RPBE ΔSCF on r2SCAN+rVV10 geometries gives a surface Ru atom (bonded to H and 9 Ru, and to Al of the adsorbate; level with the adsorbate-free surface's top heavy atom) beside reacted AlHMe2 (split into CH4Al (on Ru) and CH3 (on Ru)) on bare Ru(0001) slab (coverage 0.99 × 10¹⁴ cm⁻²) (remark: its lab check passed, but had no case like this; other products may be lower) a Ru 3d5/2 binding energy (referenced to the Fermi level, calibrated to one measured line) of 279.77 eV and a Ru 3d5/2 core-level shift with respect to the substrate line of -0.23 eV.